First-principles data

1. zero-bias MIM junction of FE Hf0.5Zr0.5O2(001) (Pca2_1) with Mo(110) on both sides, 8 cation planes thick, ordered alloy, bcc Mo strained to fit the film, abrupt single-domain model, polarization counted from cubic fluorite, with Sc in place of all the outermost cations and 1/2 O removed for each outermost cation at its top interface, polarized toward the top interface, at the interface that the polarization points toward: r2SCAN+rVV10 (remark: not checked against measurements; the film became distorted at an interface; the film reconstructed here) areal density of O(film)–Mo(electrode) contacts 10.1 per nm², shortest contact distance between film O and electrode Mo atoms 2.11 angstrom, average O(film)–Mo(electrode) contact distance 2.18 angstrom, areal density of Sc(film)–Mo(electrode) contacts 27.8 per nm², shortest contact distance between film Sc and electrode Mo atoms 2.79 angstrom, average Sc(film)–Mo(electrode) contact distance 3.33 angstrom